Simulation summary

When GeRu2Zn (space group P4/mmm, no. 123) is calculated with HSE06, the atomic volume is 13.4 A^3/atom.
When N2TaW (space group P31m, no. 157) is calculated with r2SCAN, the atomic volume is 11.1 A^3/atom.
When S5SeSr6 (space group C2/m, no. 12) (under biaxial strain of +1.5% in the (001) plane) is calculated with r2SCAN+D3(BJ)-ATM, the atomic volume is 28.2 A^3/atom.
When KRbAl2Si2 (space group P4mm) is calculated with r2SCAN, the atomic volume is 26.2 A^3/atom.
When O6RuSr2Ti (space group I4/m, no. 87) (at a pressure of 20 GPa) is calculated with PBEsol, the atomic volume is 10.8 A^3/atom.
When O7Sc2Ti2 (space group C2/m, no. 12) is calculated with r2SCAN, the atomic volume is 13.2 A^3/atom.
We ran BEEF-vdW on MgScY (space group I4mm, no. 107) and found that its atomic volume is 26.4 A^3/atom.
When BaCdLi2Sb2 (space group C2/m, no. 12) is calculated with PBEsol, the atomic volume is 25.0 A^3/atom.
We ran PBEsol on zinc-blende AlP (space group F-43m, no. 216) and found that its atomic volume is 20.5 A^3/atom.
We ran MACE-MPA-0 (machine-learned potential) on ordered Ga0.6Al0.4P0.6As0.4 (space group Imm2, no. 44) and found that its atomic volume is 21.8 A^3/atom.
We ran PET-OMat-S (machine-learned potential) on NiRhV6 (space group Pm-3, no. 200) and found that its atomic volume is 13.2 A^3/atom.
When In4PAsSb2 (space group R3m) is calculated with HSE06, the atomic volume is 31.0 A^3/atom.
When Cu2GeO3 (space group Imm2, no. 44) is calculated with r2SCAN, the atomic volume is 11.8 A^3/atom.
We ran HSE06 on AcBiRb2S4 (space group P2/m, no. 10) (at a pressure of 4 GPa) and found that its atomic volume is 28.3 A^3/atom.
When Ge3PdSr (space group Fmm2, no. 42) is calculated with PBEsol, the atomic volume is 20.2 A^3/atom.
We ran r2SCAN-L on cubic antiperovskite HNa3Te and found that its atomic volume is 20.5 A^3/atom.
When AlGaPbS4 (space group P4/nbm, no. 125) is calculated with r2SCAN+rVV10+SOC, the atomic volume is 23.0 A^3/atom.
When C3Ta2WZr (space group R3m, no. 160) is calculated with PET-OMat-S (machine-learned potential), the atomic volume is 12.6 A^3/atom.
We ran vdW-DF2 on ordered Ba0.5Sr0.5O4 (space group C2, no. 5) and found that its atomic volume is 14.3 A^3/atom.
When AsCuFSr (space group P4/nmm, no. 129) is calculated with PBEsol, the atomic volume is 17.6 A^3/atom.
We ran HSEsol on C5Si4Zr (space group I-4, no. 82) and found that its atomic volume is 11.2 A^3/atom.
When Pt2Te (space group P63/mmc) is calculated with CHGNet 0.3.0 (machine-learned potential), the atomic volume is 19.9 A^3/atom.
We ran PBEsol on CuGa2PdTi2 (space group P-6m2, no. 187) and found that its atomic volume is 14.5 A^3/atom.
We ran r2SCAN on Ca2N2Ru (space group I4/mmm, no. 139) and found that its atomic volume is 16.0 A^3/atom.